formula, space group, functional, result
hexagonal sodium oxide Na2O2, P-62m, DFT-r2SCAN, density-of-states mass of conduction electrons 0.85 mₑ; conduction band effective density of states N_c at 300 K 2e+19 per cm³; E_CB2 − E_CB1 0.57 eV; effective mass of a hole (m*_h) 3.5 mₑ; m_dh* 5.8 mₑ; 300 K effective density of valence-band states N_V 3.5e+20 per cm³
monoclinic lithium molybdenum oxide Li2MoO3, C2/m, r2SCAN+U, density-of-states mass of conduction electrons 1.6 mₑ; conduction band effective density of states N_c at 300 K 5.2e+19 per cm³; energy separation to the next conduction band of the same spin 0.17 eV; effective mass of a hole (m*_h) 4.8 mₑ; m_dh* 9.5 mₑ; 300 K effective density of valence-band states N_V 7.4e+20 per cm³
RbBa2NpS5, Immm, r2SCAN+rVV10, density-of-states mass of conduction electrons 5.8 mₑ; conduction band effective density of states N_c at 300 K 3.5e+20 per cm³; energy separation to the next conduction band of the same spin 0.07 eV; effective mass of a hole (m*_h) 2.9 mₑ; m_dh* 4.8 mₑ; 300 K effective density of valence-band states N_V 2.6e+20 per cm³
Y2ScSbO7, Imma, DFT-r2SCAN, density-of-states mass of conduction electrons 0.57 mₑ; conduction band effective density of states N_c at 300 K 1.1e+19 per cm³; E_CB2 − E_CB1 0.75 eV; effective mass of a hole (m*_h) 1.2 mₑ; m_dh* 1.6 mₑ; 300 K effective density of valence-band states N_V 5e+19 per cm³
C5H5N5O, P21/c, r2SCAN+rVV10, density-of-states mass of conduction electrons 4.7 mₑ; conduction band effective density of states N_c at 300 K 2.6e+20 per cm³; E_CB2 − E_CB1 0.00 eV; effective mass of a hole (m*_h) 4.1 mₑ; m_dh* 5.1 mₑ; 300 K effective density of valence-band states N_V 2.9e+20 per cm³
monoclinic C7H6ClN5Zn, Cc, r2SCAN+rVV10, density-of-states mass of conduction electrons 5.9 mₑ; conduction band effective density of states N_c at 300 K 3.6e+20 per cm³; E_CB2 − E_CB1 0.25 eV; effective mass of a hole (m*_h) 2.2 mₑ; m_dh* 4.2 mₑ; 300 K effective density of valence-band states N_V 2.2e+20 per cm³
C2H5NS, P21/c, r2SCAN+rVV10, density-of-states mass of conduction electrons 1.6 mₑ; conduction band effective density of states N_c at 300 K 5e+19 per cm³; E_CB2 − E_CB1 0.26 eV; effective mass of a hole (m*_h) 9.2 mₑ; m_dh* 11 mₑ; 300 K effective density of valence-band states N_V 8.9e+20 per cm³
triclinic calcium iron tungsten oxide Ca2FeWO6, P1, r2SCAN+U, density-of-states mass of conduction electrons 6.6 mₑ; conduction band effective density of states N_c at 300 K 4.2e+20 per cm³; energy separation to the next conduction band of the same spin 0.03 eV; effective mass of a hole (m*_h) 8.7 mₑ; m_dh* 8.8 mₑ; 300 K effective density of valence-band states N_V 6.5e+20 per cm³